Computed values

| Formula | System | Method | Remark | Filled Kohn-Sham level of H relative to the conduction band minimum (charge -1) [eV] |
|---|---|---|---|---|
| H_i in a-In-Ga-Zn-O (In:Ga:Zn = 2:3:1) | averaged over sites | DFT (r2SCAN) | a learned potential made the glass; probably too shallow; leaves out levels buried in the valence band, so may be too shallow | -1.29 |
| H interstitial in amorphous In-Zn-O (In:Zn = 5:1) | site with 2 In neighbours, averaged over 12 sites | hybrid DFT (HSE06) | a learned potential made the glass; probably too shallow; leaves out levels buried in the valence band | -1.53 |
| H interstitial in amorphous In-Zn-O (In:Zn = 1:1) | site with 2 In neighbours, averaged over 4 sites | hybrid DFT (HSE06) | a learned potential made the glass; probably too shallow; leaves out levels buried in the valence band; some of its traps are shallow in r2SCAN, and may ionise in a larger cell | -1.53 |
| H_i in a-In-Ga-Zn-O (In:Ga:Zn = 5:1:3) | averaged over sites | HISS | a learned potential made the glass; leaves out levels buried in the valence band, so may be too shallow | -2.37 |
| interstitial H in amorphous In-Zn oxide (In:Zn = 1:5) | mean over sites | DD-PBE0 | a learned potential made the glass; leaves out levels buried in the valence band, so may be too shallow | -2.34 |
| H interstitial in amorphous Ga-Zn-O (Ga:Zn = 2:1) | N = 6 sites, environment 1 Ga + 1 Zn, mean | hybrid DFT (HSE06) | a learned potential made the glass; probably too shallow; leaves out levels buried in the valence band | -2.53 |
| H_i in a-In-Ga-Zn-O (In:Ga:Zn = 1:2:1) | N = 10 sites, environment 1 Ga + 1 Zn, mean | hybrid DFT (HSE06) | a learned potential made the glass; probably too shallow; leaves out levels buried in the valence band | -2.35 |
| H_i in a-In-Ga-Zn-O (In:Ga:Zn = 3:1:2) | averaged over sites | DFT (r2SCAN) | a learned potential made the glass; probably too shallow; leaves out levels buried in the valence band, so may be too shallow | -0.93 |
| interstitial H in amorphous In-Ga-Zn oxide (In:Ga:Zn = 5:1:6) | mean over sites | DFT (r2SCAN) | a learned potential made the glass; probably too shallow; leaves out levels buried in the valence band, so may be too shallow | -0.78 |
| H_i in a-In-Ga-Zn-O (In:Ga:Zn = 3:2:1) | averaged over sites | HSE06 (relaxed in HSE06) | a learned potential made the glass; probably too shallow; leaves out levels buried in the valence band, so may be too shallow | -2.00 |
| H interstitial in amorphous In-Ga-O (In:Ga = 2:1) | averaged over sites | HSE06 (relaxed in HSE06) | a learned potential made the glass; probably too shallow; leaves out levels buried in the valence band, so may be too shallow | -1.98 |
| interstitial H in amorphous In-Ga oxide (In:Ga = 1:5) | mean over sites | hybrid DFT (HSE06) | a learned potential made the glass; probably too shallow; leaves out levels buried in the valence band, so may be too shallow | -2.69 |
| H interstitial in amorphous Ga-Zn-O (Ga:Zn = 5:1) | averaged over sites | DD-PBE0 | a learned potential made the glass; leaves out levels buried in the valence band, so may be too shallow | -4.04 |
| H interstitial in amorphous In-Ga-O (In:Ga = 3:1) | averaged over sites | DD-PBE0 | a learned potential made the glass; leaves out levels buried in the valence band, so may be too shallow; some of its traps are shallow in r2SCAN, and may ionise in a larger cell | -2.41 |
| H_i in low-density a-InGaZnO4 (ρ = 5.24 g/cm³) | site with 1 Ga neighbours, averaged over 4 sites | hybrid DFT (HSE06) | a learned potential made the glass; probably too shallow; leaves out levels buried in the valence band | -2.25 |
| H interstitial in amorphous In-Zn-O (In:Zn = 1:3) | N = 4 sites, environment 1 In + 2 Zn, mean | hybrid DFT (HSE06) | a learned potential made the glass; probably too shallow; leaves out levels buried in the valence band; some of its traps are shallow in r2SCAN, and may ionise in a larger cell | -1.59 |
| interstitial H in amorphous In-Ga oxide (In:Ga = 1:1) | mean over 3 sites with 2 Ga around the site | hybrid DFT (HSE06) | a learned potential made the glass; probably too shallow; leaves out levels buried in the valence band | -2.28 |
| interstitial H in amorphous In-Ga-Zn oxide (In:Ga:Zn = 4:2:3) | mean over sites | hybrid DFT (HSE06) | a learned potential made the glass; probably too shallow; leaves out levels buried in the valence band, so may be too shallow | -1.80 |